compound, symmetry, system, method, remark, result, experimental value
ordered In₀.₇₅Ga₀.₂₅Sb₀.₂₅As₀.₇₅, R3m, -1% isotropic strain within the (0001) plane, LDA, -, volume 27.3 Å³ per atom, -
ordered Rb₀.₅Li₀.₅TaO₃, Cmmm, same cell size and shape as KLiTa₂O₆, PBEsol, -, calculated band gap 2.16 eV, -
In₂GaBN₄, P3m1, -, PBEsol, -, volume 12.0 Å³ per atom, -
RhSn, P6₃/mmc, same cell size and shape as PtSn, CHGNet 0.3.0 (machine-learned potential), doubtful: it relaxed to a cell whose proportions differ from the given one's by over 8%, lowest optical phonon at the zone centre (negative if imaginary) 54.82 cm⁻¹, -
ordered Ba₀.₅Sr₀.₅TiO₃, P4/mmm, ordered P4/mmm structure with 33% unlike-atom pairs, PBE, -, volume 12.7 Å³ per atom, -
Co₃Ge₂, P6̄m2, -1.5% [0001] uniaxial strain, PBEsol, -, mean transverse strain 0.325 %, -
Lu₃TaO₇, C222₁, -, r²SCAN+rVV10, -, hole mass (harmonic mean over directions) 1.771 m_e, -
chalcopyrite magnesium silicon nitride, -, -1.2% isotropic strain within the (001) plane, PBEsol, -, "energy relative to the unstrained cell 1.608 meV/atom; mean in-plane stress, positive in tension -2.002 GPa", -
Zn3GeO4, Cm, -, PBE+D3, -, volume 13.1 Å³ per atom, -
CoPt, P6₃/mmc, opposite spins on successive (101̄0) layers, TPSS, -, calculated band gap 0.00 eV, "CoPt (P4/mmm): band gap 0 eV (metallic, no gap)"
YScIn₂N₄, R3̄m, ordered R3̄m structure with 33% unlike-atom pairs, PBEsol, -, volume 12.6 Å³ per atom, -
ordered Zr₀.₅Ti₀.₅Si₂, Amm2, +3% isotropic strain within the (001) plane, PBEsol, -, "density of states within about 0.2 eV of the Fermi level 0.283 states/eV per atom; energy relative to the unstrained cell 25.45 meV/atom; mean in-plane stress, positive in tension 8.561 GPa", -
ordered TiS₁.₅Se₀.₅, P3m1, -, r²SCAN, doubtful: it includes the strain energy of another functional's geometry, formation energy -1.43 eV per atom, -
ordered Sn₀.₅Si₀.₅O₂, P2, -, PBEsol, -, volume 14.8 Å³ per atom, -
K₂CrO₃, Cmce, -, r²SCAN, -, largest spin moment on one atom 1.750 μB, -
InNaO, P4/mmm, +2.4% biaxial strain in the (001) plane, LDA, -, volume 16.5 Å³ per atom, -